First-principles data

Formula; Space group; Theory; ΔEf [eV/atom]
LiPdAu2O4; C2/m; DFT-r2SCAN; -0.69
YbCrF6; R-3; r²SCAN+U; -3.56
V4C2SbAs; P-6m2; DFT-r2SCAN; -0.49
Ca2Ir4ZnP3; P-4m2; DFT-r2SCAN; -0.85